Simulation summary

| Crystal | Space group | Case | Functional | Remark | Result |
|---|---|---|---|---|---|
| organosilicate glass (SiCOH) with CH2 as a quarter of its bridges (modelled as Si32C16O48H32) | - | one CH4 molecule, at one cell's bottleneck, centred 1.63 Å from the nearest atom of the undisturbed glass, closest contact H to H 1.97 Å | transition-state theory on r2SCAN+rVV10 | not checked against measurements; the glass is a bond-switching model; one of the path's saddles is unconfirmed, so the barrier may be too low; uncertain by an order of magnitude or more; a real film may be far more permeable | log10 of that cell's dilute-gas permeability in mol/(m s Pa) at 25 °C -22.0; log10 of that cell's dilute-gas permeability in mol/(m s Pa) at 200 °C -19.3; log10 of that cell's dilute-gas permeability in mol/(m s Pa) at 400 °C -17.9 |
| a-InGaZnO₄ model prepared by cooling at 3 K/ps | - | O atom (bonded to 2 In and 1 Zn; 3.03 Å from the defect) at an O vacancy holding one H (charge +1; as H on metal; the missing O was bonded to 2 In and 1 Ga; nearest metals Ga at 1.8 Å, In at 2.0 Å, In at 2.4 Å, Zn at 3.2 Å and Zn at 3.3 Å) | HSE06 on r2SCAN geometries | such values missed their lab check; a learned potential made the glass | ¹⁷O quadrupole coupling constant (C_Q) 6.09 MHz |
| 4H-SiC | P6₃mc | Mg replacing Si (Mg_Si), in its lowest form at each charge | r2SCAN meta-GGA | not checked against measurements | relaxation volume of the defect with charge 0 7.4 Å^3; dE_f/dε for biaxial strain in the (001) plane, tension positive, q = 0 -146 meV/%; strain derivative of the defect formation energy under uniaxial tension along [100], charge state 0 -59 meV/% |
| CdTe | F-43m | cleavage on the (111) plane, cut between atomic planes 2.84 Å apart, with Cd outermost on one side and Te on the other | r2SCAN meta-GGA | on a k-mesh that may miss the band edges | computed E_g with the two halves rigidly pulled apart by 1.05 Å 0.09 eV; computed E_g with the two halves rigidly pulled apart by 1.4 Å 0.00 eV; computed E_g with the two halves rigidly pulled apart by 1.9 Å 0.00 eV; computed E_g with the two halves rigidly pulled apart by 2.6 Å 0.00 eV; computed E_g with the two halves rigidly pulled apart by 3.6 Å 0.00 eV |
| fluorinated β-Ga₂O₃(010) with 11.6×10¹⁴ F/cm² | - | reaction Ga* + NMe3(g) → Ga(NMe3)* at a top Ga atom (originally bonded to 3 F and 2 O), 1.37 nm² cell | ωB97M-V//r2SCAN+rVV10 | not checked against measurements; the surface is metastable, as it has a lower form | reaction energy of ligand uptake -1.89 eV |
| substitutional Br at a lattice site 4.5 Å below the stepped Rh(211) surface | - | - | rev-vdW-DF2 | - | Δz of Br from the topmost clean-surface atoms (positive outward) -4.63 Å; Br offset from the lattice site 0.08 Å; r(Br–nearest Rh) 2.66 Å; net charge on bromine (Bader partitioning) -0.10 e; greatest distance moved by a host atom 0.09 Å |
| Pt | Fm3̄m | H trapped at a vacancy, vacancies in equilibrium, under 1 bar of H2, if no compound forms | PBEsol on rescaled r2SCAN geometries | not checked against measurements; run without spin, though r2SCAN would give the crystal moments | log10 of the hydrogen solubility (atoms per host atom) at 100 °C -11.5; log10 of the hydrogen solubility (atoms per host atom) at 400 °C -7.5; log10 of the hydrogen solubility (atoms per host atom) at 800 °C -5.6 |
| gas-phase reaction Mo(C6H6)(CO)3 → Mo(C6H6)(CO)2 + CO | - | - | RPBE//PBE0-D3(BJ) | the same calculation in ωB97M-V missed its lab check | enthalpy of reaction at 298 K 205.1 kJ/mol |
| gas-phase dissociative ionization e⁻ + i-C3F7I → CF3CICF3⁺ + F + 2 e⁻ | - | parent molecule: heptafluoro-2-iodopropane | B2GP-PLYP-D3(BJ)//ωB97X-D3(BJ) | this method's mean absolute error is over its lab check's limit | E_th (thermochemical, 0 K) 13.52 eV |
| gaseous ZrCl2(OtBu) | - | name: (tert-butoxo)dichlorozirconium | ωB97M-V//ωB97X-D3(BJ) | - | energy change of the cation on relaxation from the neutral geometry -0.27 eV; negative-ion energy change on relaxing from the neutral's geometry -0.08 eV |
| two-atom system of uncharged He and B in free space | - | lowest electronic state found, spin-unrestricted | scalar-relativistic r2SCAN | - | expectation value of S² at a separation of 0.05 Å 3.76; expectation value of S² at a separation of 0.07 Å 3.76; expectation value of S² at a separation of 0.1 Å 3.76; expectation value of S² at a separation of 0.125 Å 0.76; expectation value of S² at a separation of 0.15 Å 0.76; expectation value of S² at a separation of 0.2 Å 0.76 |
| Ru(chd)(CO)2 adsorbed on Al-terminated RuAl(100) | - | chd: 1,3-cyclohexadiene | rev-vdW-DF2 | - | net Bader charge of the adsorbate -2.02 e; ΔΦ (after minus before adsorption) at one adsorbate per 1.61 nm² 0.41 eV; highest unscaled harmonic adsorbate frequency ω_max 3063 1/cm |